Formula, Symmetry, Method, Net magnetic moment [μB/atom]
SrBi2, "P21/m, no. 11", DFT (r2SCAN), 0.00
ScAgSn, Ima2, r2SCAN+rVV10, 0.00
WAl4, "Cm, no. 8", DFT (r2SCAN), 0.00
Ba4O3, "Pm-3m, no. 221", DFT (r2SCAN), 0.00